r2SCAN+D3(BJ)-ATM run on ordered MgS0.75Te0.25 [No. 6], Bi substituting for Te (site 2 of 2), substituted fraction x = 1/4 (remark: doubtful) finished: total spin magnetic moment of the cell = 0.333 μB, largest local spin magnetic moment μ_spin = 0.087 μB
PBE run on ZrTi3O8 [C222], N substituting for O (site 2 of 3), 1 in 24 finished: a = 5.454 angstrom, unit cell dimension b = 10.01 angstrom, lattice parameter c = 5.468 angstrom, average of the 3 shortest interatomic distances from the doping site = 2.077 angstrom, volume change per atom = 0.409 %
LDA run on TiNbCo4 [F-43m], neutral Ti-on-Nb antisite, 24-atom cell finished: mean radial shift ⟨Δr⟩ of the defect's first neighbours (negative if inward) = -0.011 angstrom, largest atomic shift in the host crystal = 0.031 angstrom
PBEsol run on HfZrTiN3 [P3m1], V substituting for Zr, 1 in 4 finished: average DOS within approximately ±0.4 eV of the Fermi level = 0.370 states/eV per atom, spin polarization around the Fermi energy = 3.79 %, total spin magnetic moment of the cell = 0.976 μB, largest local spin magnetic moment μ_spin = 1.033 μB
PBE run on magnesium metavanadate [No. 38] (remark: doubtful) finished: hole effective mass mh* harmonically averaged over directions = 2.610 m0
PBEsol run on (11-20) rhombohedral lanthanum aluminum oxide surface [No. 167], t_film = 10.7 Å finished: surface energy γ = 1.42 J/m2
r²SCAN run on δ′-LiAl3 [Pm-3m] finished: average DOS within approximately ±0.2 eV of the Fermi level = 0.292 states/eV per atom, average electron speed at the Fermi level = 12.55 10⁵ m/s
PBE run on InBi, (100) film, about 12 Å thick (remark: doubtful) finished: average DOS within approximately ±0.2 eV of the Fermi level = 0.483 states/eV per atom
PBE run on zinc-blende Sn0.5Ge0.5, neutral antisite Sn on the Ge sublattice, supercell size: 32 atoms, chemical potential limit: Sn-rich finished: energy of formation = 0.14 eV
PBEsol run on ordered Ni2Ge0.5Si0.5, thin film exposing the (010) face, with a thickness of about 10 Å, orientation given in the ordered crystal's own axes finished: a = 3.741 angstrom, unit cell dimension b = 7.087 angstrom, mean nearest-neighbor separation = 2.305 angstrom, distance between the outermost atomic planes = 9.350 angstrom
PBEsol run on Li3Ag [No. 194] finished: volume = 16.3 Å³/atom
WC run on SrPtSi [No. 198], neutral Si vacancy, 24-atom simulation cell, with respect to the elemental phases (remark: doubtful: it includes the strain energy of another functional's geometry) finished: energy of formation = 3.38 eV
PBE run on Y2Sc4AlN7 [No. 44] finished: formation enthalpy = -1.63 eV/atom
rev-vdW-DF2 run on platinum digermanide, thin film exposing the (100) face, thickness ≈ 12 Å, Al substituted for the outermost Ge finished: average DOS within approximately ±0.2 eV of the Fermi level = 0.543 states/eV per atom
rev-vdW-DF2 run on ordered GaTe0.5Se0.5 [No. 160], Cl substituting for Se, (0001) biaxial strain ε∥ = -1.2% (ordered-cell indexing), 1 of 7 sublattice sites finished: energy of substitution = 0.51 eV
PBEsol run on MnGa, thin film exposing the (101) face, ~9 Å slab cut parallel to {111} of the cubic parent structure, with Sn occupying the outermost Ga sites finished: magnetization M = 1.32 μ_B/atom